DFT results

InGaZnO4 (R3m) with [Sb_Ga] = 7.7×10²⁰ cm⁻³ (6.25% of all Ga sites), crystal with Ga and Zn in separate layers, periodic array of neutral dopants, at the undoped r2SCAN lattice, site symmetry 3m, no spin-orbit coupling by LAK on r2SCAN geometries (remark: not checked against measurements; another form is close in energy, and other methods may prefer it) → mean energy of the Sb p level in the conduction band relative to the VBM 4.94 eV, bottom of the Sb p level in the conduction band (above the valence band edge) 4.84 eV, maximum energy of the Sb p level in the conduction band, relative to the valence band maximum 5.07 eV, filling of the Sb p level in the conduction band 0.0 %, share on Sb of the Sb p level in the conduction band 31 %